We ran HSE06 hybrid DFT on TiCuAl5 (R3m, rhombohedral) and found that its DOS near EF (about ±0.4 eV) is 0.467 states/eV per atom.

We ran DFT (PBEsol) on platinum replacing nickel in Cu3Au-type MnNi3 (1 in every 24 substituted) and found that its DOS near EF (about ±0.4 eV) is 1.134 states/eV per atom, its spin polarisation in the vicinity of the Fermi level is 16.83 %, its net magnetic moment of the simulation cell (spin only) is 36.92 Bohr magnetons and its largest on-site spin moment is 3.075 Bohr magnetons.

When HfTi3Mo4C8 (P-1) is calculated with HSE06 hybrid DFT, the DOS near EF (about ±0.4 eV) is 0.234 states/eV per atom.

We ran BEEF-vdW on In5S8 (I-4m2, tetragonal) and found that its DOS near EF (about ±0.4 eV) is 0.745 states/eV per atom.

When lead replacing titanium (site 4 of 4) in HfTi4NbN6 (Pm, monoclinic) (1 in every 8 substituted) is calculated with DFT (PBEsol), the DOS near EF (about ±0.4 eV) is 0.369 states/eV per atom.

When Pu2Pt (Pnma, orthorhombic) is calculated with DFT-LDA, the DOS near EF (about ±0.4 eV) is 3.333 states/eV per atom, the spin polarisation in the vicinity of the Fermi level is 76.15 % and the largest on-site spin moment is 4.896 Bohr magnetons.

We ran HISS on Cu11Sb3 (Pm) and found that its DOS near EF (about ±0.4 eV) is 0.169 states/eV per atom.

We ran DFT (PBEsol) on a neutral missing nitrogen atom in Ca2PtAuN (P4/mmm, tetragonal) (cell size N_atoms = 30) and found that its DOS near EF (about ±0.4 eV) is 0.433 states/eV per atom.

We ran SCAN+rVV10 on Rh2Ir5Pt (C222, orthorhombic) and found that its DOS near EF (about ±0.4 eV) is 0.923 states/eV per atom and its ΔE_mix vs. I4/mmm RhPt3 and I4/mmm RhIr3 is 16.49 meV atom⁻¹.

We ran r2SCAN meta-GGA on a neutral Ir vacancy in IrInO4 (I41md) (24-atom cell) and found that its DOS near EF (about ±0.4 eV) is 0.528 states/eV per atom.

When tellurium replacing bismuth (next to 3 Al and 1 Ga) in GaAlBi2 (R3m, rhombohedral) (1 in every 14 substituted) is calculated with DFT-LDA, the DOS near EF (about ±0.4 eV) is 0.137 states/eV per atom.

When a neutral Rh-on-Mg antisite in MgFeRhPt (F-43m) (32-atom cell) is calculated with DFT (PBEsol), the DOS near EF (about ±0.4 eV) is 0.807 states/eV per atom, the spin polarisation in the vicinity of the Fermi level is -63.57 %, the net magnetic moment of the simulation cell (spin only) is 33.32 Bohr magnetons and the largest on-site spin moment is 3.263 Bohr magnetons.

When Na substituting for Ca in Ba2CaTaO6 (C2/m) (1 in 4) is calculated with r2SCAN+SOC, the DOS near EF (about ±0.4 eV) is 0.934 states/eV per atom.

We ran DFT-LDA on cadmium replacing indium (13-fold site) in In8GaSn6 (R-3, rhombohedral) (1 in every 16 substituted) and found that its DOS near EF (about ±0.4 eV) is 0.475 states/eV per atom.

We ran DFT-LDA on Pt7Al (Fm-3m, cubic) and found that its DOS near EF (about ±0.4 eV) is 0.994 states/eV per atom.

We ran HSE06 hybrid DFT on lithium replacing copper (site 1 of 2) in Cu3SbSe4 (I-42m, tetragonal) (1 in every 12 substituted) and found that its DOS near EF (about ±0.4 eV) is 0.096 states/eV per atom.

We ran DFT-LDA on Se substituting for N in Zr6NO (R-3) (1 in 4) and found that its DOS near EF (about ±0.4 eV) is 0.705 states/eV per atom.

We ran optB86b-vdW on Bi substituting for Sn in SnTe3 (P4/mmm) (1 in 8) and found that its DOS near EF (about ±0.4 eV) is 0.472 states/eV per atom.

We ran r2SCAN meta-GGA on a neutral missing zirconium atom (site 5 of 5) in ScZr12Al3 (P4/mmm, tetragonal) (cell size N_atoms = 32) and found that its DOS near EF (about ±0.4 eV) is 1.036 states/eV per atom.

When cadmium replacing aluminum in NbCo4Al (F-43m, cubic) (1 in every 4 substituted) is calculated with DFT (PBEsol), the DOS near EF (about ±0.4 eV) is 1.241 states/eV per atom, the net magnetic moment of the simulation cell (spin only) is 0.001 Bohr magnetons and the largest on-site spin moment is 0.000 Bohr magnetons.

We ran HSE06 hybrid DFT on cadmium replacing magnesium (site 2 of 3) in BaCa2Mg9 (C2/m, monoclinic) (1 in every 27 substituted) and found that its DOS near EF (about ±0.4 eV) is 0.518 states/eV per atom.

We ran r2SCAN+SOC on Ba7Al13 (P-3m1, trigonal) and found that its DOS near EF (about ±0.4 eV) is 0.433 states/eV per atom.

When barium replacing strontium (site 1 of 2) in SrAuP (P-6m2, hexagonal) (1 in every 12 substituted) is calculated with r2SCAN-L, the DOS near EF (about ±0.4 eV) is 0.173 states/eV per atom.

When Sc substituting for Hf in Ti2Hf2MoC5 (R-3m) (1 in 8) is calculated with HSE06 hybrid DFT, the DOS near EF (about ±0.4 eV) is 0.158 states/eV per atom.

We ran r2SCAN meta-GGA on CuCoCr4S8 (F-43m, cubic) and found that its DOS near EF (about ±0.4 eV) is 0.282 states/eV per atom, its spin polarisation in the vicinity of the Fermi level is 82.43 % and its largest on-site spin moment is 2.886 Bohr magnetons.

When antimony replacing tin in SrMg2SnSi (I4mm, tetragonal) (1 in every 5 substituted) is calculated with HSE06 hybrid DFT, the DOS near EF (about ±0.4 eV) is 0.261 states/eV per atom.

When VTaC2 (P3, trigonal) is calculated with rMS-RPBEl, the DOS near EF (about ±0.4 eV) is 0.458 states/eV per atom.

When As substituting for Te (next to 2 Mn and 1 Ti) in a sheet of Ti2MnTe6 (1 in 18) is calculated with r2SCAN meta-GGA, the DOS near EF (about ±0.4 eV) is 0.354 states/eV per atom and the largest on-site spin moment is 3.582 Bohr magnetons.

We ran DFT (PBEsol) on Ti4GeN2 (Cmcm, orthorhombic) and found that its DOS near EF (about ±0.4 eV) is 0.485 states/eV per atom.

We ran r2SCAN+SOC on ZrSiP2 (Pm, monoclinic) and found that its DOS near EF (about ±0.4 eV) is 0.082 states/eV per atom.

When a neutral Sn vacancy in MgScPd4Sn2 (R-3m) (32-atom cell) is calculated with DFT (PBEsol), the DOS near EF (about ±0.4 eV) is 0.431 states/eV per atom.

When a neutral Ti vacancy (site 2 of 2) in Ti3CrC4 (R-3m) (32-atom cell) is calculated with HISS, the DOS near EF (about ±0.4 eV) is 0.176 states/eV per atom, the spin polarisation in the vicinity of the Fermi level is 23.84 %, the net magnetic moment of the simulation cell (spin only) is 5.476 Bohr magnetons and the largest on-site spin moment is 2.346 Bohr magnetons.